Calculated properties

## gaseous BMeF⁻, singlet, anion of: fluoro(methyl)boron
ωB97X-D3(BJ) results
zero-point vibrational energy (ZPVE): 1.057 eV
lowest harmonic vibrational frequency: 81 1/cm
highest vibrational frequency in the harmonic approximation: 3120 1/cm

## gas-phase dissociative ionization e⁻ + Si(OH)(OtBu)3 → Si(OtBu)3 + OH⁺ + 2 e⁻
ωB97M-V//ωB97X-D3(BJ) results
remark: not checked against measurements
thermodynamic energy threshold E_thr at 0 K: 18.97 eV

## gas-phase dissociation MoCl3(PMe3) → MoCl2(PMe3) + Cl
ωB97M-V//ωB97X-D3(BJ) results
remark: not checked against measurements; a ground state's spin is unsure
dissociation energy at 0 K: 3.60 eV

## ZrN in Fm-3m, free-standing 1.83 nm thick (100) film, 8 atomic layers
r2SCAN meta-GGA results
remark: this method missed its lab check on elements' work functions
electron work function: 2.11 eV

## wz-Al0.67Sc0.33N:Mg,Hf with 2.08% Mg and 2.08% Hf as percentages of all cation sites, stress-free, one quasi-random Al30Sc16HfMgN48 cell, uniform polarization reversal through the layered hexagonal structure
r2SCAN+rVV10 results
mean displacement of the anion sublattice relative to the cation sublattice: 1.025 Å
anion effective charge Z_eff averaged over its displacement: -3.03 e

## amorphous InGaZnO_x (In/Ga/Zn molar ratio 1/3/6), O atom (bonded to 1 In, 1 Ga and 2 Zn; 2.76 Å from the defect) at an O vacancy holding two H (charge 0; as two H on metals; the missing O was bonded to 1 Ga and 3 Zn; nearest metals Zn at 2.0 Å, Zn at 2.1 Å, Ga at 2.6 Å, Zn at 2.8 Å and Zn at 3.3 Å)
HSE06 on r2SCAN geometries results
remark: such values missed their lab check; a learned potential made the glass
oxygen-17 quadrupolar coupling C_Q: -2.79 MHz

## amorphous InGaZnO_x (In/Ga/Zn molar ratio 1/3/2), O atom (bonded to 1 Ga and 2 Zn at 1.79 to 1.97 Å), defect-free, quenched sample 7
r2SCAN with semicore states results
remark: such values missed their lab check; a learned potential made the glass
oxygen-17 quadrupolar coupling C_Q: 5.27 MHz

## gaseous Co(tmeda), name: (tetramethylethylenediamine)cobalt
r2SCAN-D4//ωB97X-D3(BJ) results
remark: not checked against measurements; a ground state's spin is unsure
IP_ad: 4.59 eV
adiabatic EA with the anion optimized to a complex of weakly interacting fragments: 0.03 eV